DFT results

Ba2Sr2Cu [#123], neutral Sr_Ba center (14-fold site), supercell size: 30 atoms by DFT (PBEsol) => density of electronic states g(E) within roughly 0.4 eV on either side of the Fermi level 1.096 states/eV per atom